compound & case & theory & remark & result \\
\hline
(101)-oriented alpha-cristobalite SiO2 with 4.9 Q3 Si-OH surface sites per nm² & band of the Mo-Cl stretch of Cl bonded to Mo (one mode per cell) at the reacting site after the step O-MoCl4* + H2O → O-MoCl3(OH)* + HCl (earlier: MoCl5 binds at O-H and loses Cl as HCl), A_cell = 1.6 nm² & rev-vdW-DF2 & not checked against measurements; the product may have lower forms; less sure, as it couples to atoms that were held & absolute IR intensity A per cell (E-field perpendicular to the surface) 40 km/mol \\
amorphous Si3N4 with 4.3 NH2 and 4.3 NH per nm² & band of the symmetric C-H stretch of CH3 bonded to Si (3 modes per cell) at the reacting site after the step N-H* + SiMe3(NMe2) → N-SiMe3* + HNMe2, 1.2 nm² cell & PBEsol & not checked against measurements; one small patch, and a learned potential made the glass; the product may have lower forms; rough, from few k-points & in-plane IR intensity per cell (x + y) 58 km/mol \\
Si(001)-2×1 surface without adsorbates & band of the bend of GeH bonded to three Si (2 modes per cell) at the reacting site after the step GeH4(g) → GeH3* + H* (at neighbouring atoms of two dimers in one row (bare Ge and bare Ge)), A_cell = 2.4 nm² & rev-vdW-DF2 & not checked against measurements; the product may have lower forms & absolute IR intensity A per cell (E-field perpendicular to the surface) 0.1 km/mol \\
clean Mo(110) & band of the rock of CH3 bonded to Si (mixed with the rock of CH3 bonded to Mo and Si; the lower in wavenumber of 2 such; one mode per cell) at the reacting site before the step F* + SiMe3* → SiMe3F (earlier: SiMe3F dissociates at its bond to F), A_cell = 1.1 nm² & PBEsol & not checked against measurements & absolute IR intensity A per cell (E-field perpendicular to the surface) 2.0 km/mol \\
hydroxylated alpha-Al2O3 (0001) carrying 15.3 × 10¹⁴ bridging OH/cm² & band of the Hf-O stretch of O bonded to two Al and Hf (mixed with the Al-O stretch of O bonded to two Al and Hf; one mode per cell) at the reacting site after the step O-H* + HfCl4 → O-HfCl3* + HCl, A_cell = 1.4 nm² & PBEsol & not checked against measurements; the product may have lower forms; rough, from few k-points & in-plane IR intensity per cell (x + y) 370 km/mol \\
hydroxylated m-HfO2(-111) surface (OH coverage: 2.3 nm⁻² terminal, 2.3 nm⁻² bridging) & band of the rock of CH2 bonded to Al and C (mixed with the Al-C stretch of CH2 bonded to Al and C; the lower in wavenumber of 2 such; one mode per cell) at the reacting site after the step O-H* + AlEt3 → O-AlEt2* + C2H6, A_cell = 1.3 nm² & rev-vdW-DF2 & not checked against measurements; the product may have lower forms & absolute IR intensity A per cell (E-field perpendicular to the surface) 0.6 km/mol \\
OH-terminated amorphous InGaZnO4 (6.9 OH nm⁻²) & band of the Ga-O stretch of O bonded to Ga and Mo (mixed with the Mo-O stretch of O bonded to Ga and Mo; the higher in wavenumber of 2 such; one mode per cell) at the reacting site after the step O-H* + O-MoO2Cl* → (O)2MoO2* + HCl (earlier: MoO2Cl2 binds at O-H and loses Cl as HCl), A_cell = 1.2 nm² & r2SCAN+rVV10 & not checked against measurements; one small patch, and a learned potential made the glass; the product may have lower forms & absolute IR intensity A per cell (E-field perpendicular to the surface) 2.5 km/mol \\
clean Al(111) & band of the Al-F stretch of F bonded to two Al (one mode per cell) at the reacting site after the step MoF6 → MoF5* + F*, A_cell = 1.1 nm² & rev-vdW-DF2 & not checked against measurements; the product may have lower forms & absolute IR intensity A per cell (E-field perpendicular to the surface) 1.6 km/mol \\